With rev-vdW-DF2, we obtain for EtOH adsorbed on Ru(0001), with a quarter layer of O in hcp hollows (2×2) (non-dissociative adsorption, θ = 0.99 nm⁻²) a min. d(O–Ru), adsorbate O to surface Ru of 2.22 angstrom.
Calculations on an O atom (bonded to 2 In and 1 Ga at 1.85 to 2.12 Å) in amorphous InGaZnO_x (In/Ga/Zn molar ratio 3/2/1) (pristine structure from quench run 2) with HSE06 on r2SCAN geometries (remark: such values missed their lab check; a learned potential made the glass) yield a nuclear quadrupole coupling constant C_Q of ¹⁷O of 4.52 MHz.
With r2SCAN with HSE06 band edges, we obtain for B at an interstitial site in monoclinic WO3 in P21/c (Δμ_i = 0 for all elements, relative to the elemental phases) (remark: a lower state may be missing; not checked against measurements) a formation energy (E_F = E_g/2) of -5.82 eV and an energetically most favorable charge state, Fermi level halfway between VBM and CBM of 3 e.
Calculations on AlMeCl2 adsorbed on a free monolayer of MoS2 (non-dissociative adsorption, θ = 0.72 nm⁻²) with RPBE-D3//r2SCAN+rVV10 (remark: not checked against measurements; counts from the monomer, though the vapour can be largely dimers) yield an adsorption energy (negative if bound) of -0.69 eV.
With LAK ΔSCF on r2SCAN geometries, we obtain for an In atom (with a share of the trapped electrons; neighbours O at 2.02, 2.09 and 2.29 Å; nearest metal Zn at 2.68 Å; 1.43 Å from the defect) at an O vacancy (charge 0; the missing O was bonded to 1 In and 3 Zn; nearest metals In at 1.4 Å, Zn at 1.7 Å, Zn at 2.1 Å, Zn at 2.4 Å and Ga at 3.7 Å) in a-InGaZnO4 model prepared by cooling at 270 K/ps (remark: not checked against measurements; a learned potential made the glass) an In 3d binding energy relative to the average for indium in the defect-free film of 0.30 eV.
Calculations on an intermediate formed when Rh(CH2CHCH2)3 undergoes gas-phase ligand exchange with BCl3 to yield Rh(CH2CHCH2)2Cl and BCl2CH2CHCH2 (2S+1 = 1, both reactant-side and product-side bonds present) with ωB97X-D3(BJ) yield a S − S(separated reactants) at 298 K and 1 bar of -183.9 J/(mol K) and a Σq_Hirshfeld (atoms of reactant 1) of 0.40 e.
Calculations on the gas-phase dissociative electron attachment e⁻ + BOI → BI⁻ + O with PBE0-D3(BJ)//ωB97X-D3(BJ) (remark: not checked against measurements) yield a thermochemical reaction threshold ΔE(0 K) of 7.76 eV.
With HISS, we obtain for interstitial H near the interfaces of the HfO2/SiO2/Si(110) structure (2.7 Å into the amorphous SiO2 from interface 4, the lower (110) face of Si against SiO2, bonded to 1 O at charge +1, bonded to 1 H at charge -1) (remark: one site in one model; shallow levels aren't counted; the defect moves or rebonds away from this site; its depth differs with its charge) a most stable defect charge state with the Fermi energy at the top of the silicon valence band of 1 e and a stable charge q with the Fermi energy at the bottom of the Si conduction band of -1 e.
Calculations on gaseous InCl2Br⁺ (doublet, cation of: bromodichloroindium) with ωB97X-D3(BJ) yield a shortest central atom–ligand distance d(In–Cl) of 2.215 angstrom, a longest center-to-ligand In–Cl distance of 2.311 angstrom, an In–Br distance of 2.528 angstrom, a min ∠Br-In-Cl of 73 degrees, a largest Br–In–Cl bond angle of 138 degrees and a Cl–In–Cl angle of 150 degrees.
With r2SCAN+rVV10, we obtain for one Zr atom on free-standing monolayer h-BN with an isolated B vacancy, rim-substituted by 3 O atoms (remark: not checked against measurements; a trap on the path costs more to leave; the highest hop lies on one face, not in the crossing; assumes that the spin changes freely) an activation energy for penetration of the sheet from the site where it lands of 1.24 eV.
Calculations on gaseous TaO(OH) (name: hydroxooxotantalum) with ωB97M-V without VV10//ωB97X-D3(BJ) (remark: spin-contaminated) yield a dipole moment of 2.31 D.
With HSE06 on r2SCAN geometries, we obtain for an In atom (bonded to 6 O at 2.11 to 2.41 Å) in amorphous In-Zn-O with In:Zn = 1:2 (pristine structure from quench run 2) (remark: such values missed their lab check, which had only other elements; a learned potential made the glass) a ¹¹⁵In NMR quadrupolar coupling parameter C_Q of -232 MHz.
Calculations on the gas-phase dissociative ionization e⁻ + GaCl2(OtBu) → GaCl(OtBu) + Cl⁺ + 2 e⁻ with ωB97M-V//ωB97X-D3(BJ) (remark: not checked against measurements) yield a thermochemical reaction threshold ΔE(0 K) of 17.18 eV.
Calculations on the gas-phase dissociative electron attachment e⁻ + GeMe2(tBu) → GeMe2 + tBu⁻ with PBE0-D3(BJ)//ωB97X-D3(BJ) (remark: not checked against measurements; a structure keeps a stray imaginary mode) yield a thermochemical reaction threshold ΔE(0 K) of 1.93 eV.
Calculations on B2 AlNi in Pm-3m with DFT-PBEsol (remark: not checked against measurements) yield an electron-phonon coupling constant λ of 0.267, a transport electron-phonon coupling constant λ_tr of 0.310 and a logarithmic mean phonon energy, ω_log of 19.7 meV.
With harmonic transition-state theory on r2SCAN+rVV10//rev-vdW-DF2, we obtain for the surface dissociation step IrF3* + * → IrF2* + F* on Al/Ir-terminated IrAl(110) (remark: the same calculation in rev-vdW-DF2 missed its lab check on barriers; further bonds break past the saddle) a log10 k_fwd (s⁻¹) at 200 °C of 7.0, a log10 k_fwd (s⁻¹) at 300 °C of 8.2, a log10 k_fwd (s⁻¹) at 400 °C of 9.0 and a log10 of the reverse reaction rate per site in s⁻¹ at unit coverages and 300 °C of 8.4.
Calculations on the reaction C3H9Si* + H2O → C3H10OSi + H* at a full inhibitor layer of (dimethylamino)trimethylsilane (bound by SiMe3(NMe2) + H* → SiC3H9* + C2H7N; 3.9 per nm²) on amorphous Ta2O5 surface bearing 4.7 OH groups per nm² (lateral cell area: 1.27 nm²) with ωB97M-V//r2SCAN+rVV10 (remark: r2SCAN+rVV10 missed its lab check on layers' densities and losses; one patch of a glass that a learned potential made; the slab has a lower form) yield a reaction energy before product desorption, relative to the separated reactants of -0.19 eV, a reaction energy from the separated reactants to the separated products of 0.81 eV and a desorption energy of the gaseous by-product of 1.00 eV.
Calculations on the cleavage of the Ge–Ge bond in the Ge cluster model Ge(OH)3-GeH3 by aqueous OH⁻ (3 added explicit waters, c(etchant) = 1 mol/L, along the associative path) with ωB97M-V/SMD//B3LYP-D4 (remark: this method missed its lab check; the change with temperature is unreliable; ωB97M-V's barriers for Ge and SiGe are far above those from measured etch rates) yield a ΔG‡(80 °C, largest rise from reactants or any earlier minimum) of 89.0 kJ mol⁻¹ and a common logarithm of the transition-state theory (TST) rate per bond per second in 1 molar etchant at 80 °C of -0.3.
With DFT-r2SCAN, we obtain for an H atom (neighbours Ga at 1.72 Å (which has 4 O), In at 2.13 Å (5 O); nearest O at 2.44 and 2.61 Å) at an O vacancy holding two H (charge 0; as two H on metals; the missing O was bonded to 2 In, 1 Ga and 1 Zn; nearest metals Ga at 2.0 Å, In at 2.4 Å, Zn at 2.4 Å, In at 2.5 Å and In at 3.2 Å) in amorphous InGaZnO_x (In/Ga/Zn molar ratio 4/1/1) (remark: such values missed their lab check, which had only other elements; a learned potential made the glass) a ²H quadrupolar coupling constant (C_Q) of 0.035 MHz and an electric field gradient asymmetry parameter of 0.77.
Calculations on the gas-phase reaction GaMe2Cl + NH3 → GaMeCl(NH2) + CH4 with PBE0-D3(BJ) (remark: not checked against measurements) yield a ΔH_298K for the reaction of -48.8 kJ mol⁻¹ and a reaction entropy ΔS_r (298 K, 1 bar) of -7 J/(mol K).
Calculations on lead replacing silicon at the Shockley partial of 90° character in cubic Si in Fd-3m (Burgers vector 1/6⟨112⟩, line along ⟨110⟩, glide plane (111), core structure: glide set, with the double-period reconstruction, one defect per 15.4 Å of line) with DFT-r2SCAN yield a nearest-neighbor distance of Pb in bulk, q = 0 of 2.58 angstrom, a Lowdin charge of Pb, bulk defect in charge state 0 of 0.08 e and a relaxation volume in the bulk, charge state 0 of 14.3 Å3.
With PBEsol on r2SCAN geometries, we obtain for substitutional Al on the W site in tetragonal WSi2 in I4/mmm (chemical potentials bounded by the elemental phases or spontaneous vacancy formation, competing compounds not considered) (remark: not checked against measurements; may not be converged with the cell's size) a defect formation energy of dissolved Al, W-rich chemical potentials, bulk Al reference of 3.24 eV and a defect formation energy of dissolved Al, Si-rich chemical potentials, bulk Al reference of 1.91 eV.
With collision-limit rate theory on CCSD(T)//ωB97X-D3(BJ), we obtain for the protolytic elimination of HF from HfF4 + CH3OH to form Hf(CH3O)F3 in the gas phase (remark: the same calculation in ωB97M-V missed its lab check on rates; no saddle was found, and the real rate may be far lower) a log10 of an upper limit on the rate constant (cm³ molecule⁻¹ s⁻¹) at 100 °C in the high-pressure limit of -13.0, a log10 of an upper limit on the rate constant (cm³ molecule⁻¹ s⁻¹) at 200 °C in the high-pressure limit of -12.3, a log10 of an upper limit on the rate constant (cm³ molecule⁻¹ s⁻¹) at 300 °C in the high-pressure limit of -11.8 and a log10 of an upper limit on the rate constant (cm³ molecule⁻¹ s⁻¹) at 400 °C in the high-pressure limit of -11.5.
Calculations on the second transition state in the aqueous cleavage of the Si-N bond of SiF2-NH in the ring SiF2NH(SiH2NH)2 (a cluster model of silicon nitride) by water (3 further explicit waters, in pure water, associative path; at this point: H transfer) with B3LYP-D4/C-PCM yield a Si–N distance to the leaving group of 1.761 angstrom and an imaginary-mode frequency ν_i (magnitude) of 521 cm^-1.
Calculations on a free-standing (100) slab of polar orthorhombic (Pca21) Hf0.5Zr0.5O2 with 6 cation layers (polar along c, Hf and Zr ordered in alternate layers, after adsorption of 2 HF on each face of the 26 Å² cell) with HSE06 on r2SCAN+rVV10 geometries (remark: not checked against measurements) yield a γ_surf (mean of both faces, relative to the crystal and free HF at 0 K) of -0.81 J/m^2, a formation energy relative to monoclinic P21/c bulk and gas-phase HF at 0 K of -147.5 meV per cation, a parent-crystal ΔE vs. bulk monoclinic (P21/c) of 66.5 meV per cation and a [E(slab + n HF) − E(bare slab) − n E(HF)]/n of -1.795 eV.
Calculations on the reaction [C4H9S]* + Ta(NMe2)5 → NMe2* + [C4H9S]Ta(NMe2)4 (Ta(NMe2)5 = pentakis(dimethylamido)tantalum) at a full inhibitor layer of butanethiol (bound by BuSH → C4H9S* + ½ H2; 6.1 per nm²), less one molecule per cell, on bare Cu(111) (1.48 nm² cell, gas at 10 Pa) with transition-state theory on r2SCAN+rVV10 (remark: not checked against measurements; a surface atom is drawn up, over an unknown barrier; an inhibitor lifts off the surface, over an unknown barrier; from a constrained structure, not a true saddle; includes a rearrangement of the surface; the final products' energy is unknown; the top may be a constrained point on the way into the layer; with estimated vibrations) yield a log10 of the site-normalised net rate (s⁻¹) at 150 °C, parallel reactions not considered of -31.7, a log10 of the site-normalised net rate (s⁻¹) at 250 °C, parallel reactions not considered of -26.0 and a log10 of the site-normalised net rate (s⁻¹) at 350 °C, parallel reactions not considered of -22.0.
Calculations on the reaction WF5* + H2 → WHF4* + HF on amorphous Al2O3 surface of 7.2 OH/nm² carrying the O-WF5* product of the WF6 step O-H* + WF6 → O-WF5* + HF (supercell area 1.11 nm², p_gas = 10 Pa) with transition-state theory on rev-vdW-DF2//r2SCAN+rVV10 (remark: not checked against measurements; one patch of a glass that a learned potential made; the precursor's own reaction is doubtful; the slab has a lower form) yield a log10 of the site-normalised net rate (s⁻¹) at 150 °C, parallel reactions not considered of -17.4, a log10 of the site-normalised net rate (s⁻¹) at 250 °C, parallel reactions not considered of -13.7, a log10 of the site-normalised net rate (s⁻¹) at 350 °C, parallel reactions not considered of -11.1 and a log10 of the site-normalised net rate (s⁻¹) at 450 °C, parallel reactions not considered of -9.3.
With r2SCAN + spin-orbit coupling + Boltzmann transport with a constant mean free path, we obtain for ReGa3 in P42/mnm (r2SCAN structure) (remark: the same calculation in r2SCAN missed its lab check) a 1/(e·abs(mean R_H)) at 295 K of 1.25 ×10²² cm⁻³ and a Hall-effect mobility at 295 K per nm of carrier mean free path of 1.23 cm²/Vs.
With DFT-r2SCAN, we obtain for an O atom (bonded to 4 Zn; 3.45 Å from the defect) at interstitial H (charge -1; as a hydroxyl; nearest metals Zn at 2.5 Å, Zn at 2.6 Å, Zn at 2.7 Å, Zn at 3.0 Å and Zn at 3.0 Å) in amorphous Ga-Zn-O with Ga:Zn = 1:5 (remark: such values missed their lab check; a learned potential made the glass; it may ionize in a larger cell; metals trap two of the electrons, and in HSE06 such forms are almost never as stable as charge +1) a nuclear quadrupole coupling constant C_Q of ¹⁷O of 2.08 MHz and an electric field gradient asymmetry parameter of 0.70.
Calculations on the band of the antisymmetric N-H stretch of weakly hydrogen-bonded NH2 bonded to Si (the lower in wavenumber of 2 such; one mode per cell) at the reacting site after the step Mo(CO)6 → Mo(CO)5* + CO on β-Si3N4(0001) functionalized with NH2 at 6.0/nm² and NH at 6.0/nm² (lateral cell size 1.5 nm²) with rev-vdW-DF2 (remark: the product may have lower forms) yield an average length of the stretching bonds of 1.021 angstrom.
Calculations on H interstitial in amorphous In-Ga-Zn-O (In:Ga:Zn = 1:1:4) (sample mean) with HSE06 (relaxed in HSE06) + transition-state theory with r2SCAN prefactors (remark: a learned potential made the glass; the activation energy is too high, to judge by measurements) yield a log10 D (cm²/s) at 100 °C, q = +1 of -17.0, a log10 D (cm²/s) at 200 °C, q = +1 of -13.6, a log10 D (cm²/s) at 300 °C, q = +1 of -11.4 and a log10 D (cm²/s) at 400 °C, q = +1 of -9.9.
Calculations on the reaction Si-CH3 + HF → Si-F + CH4 of one molecule with one Si-CH3 bond in organosilica glass (SiCOH) with equimolar CH3 and Si (model composition Si22C22O33H66) (at one 1.85 Å bond picked for a low product, with the attacked Si bonded to 3 O and 1 C, and the leaving C to 3 H and 1 Si at angles of 110°, 110° and 113° to the bond, with the molecule beside it, before it reacts) with r2SCAN+rVV10 (remark: the glass is a bond-switching model) yield a Bader charge on the attacked Si atom of 3.14 e, a Bader charge on the leaving C atom of -0.74 e, a net Bader charge on the reacting molecule's F of -0.80 e and a transferred-H Bader charge of 0.74 e.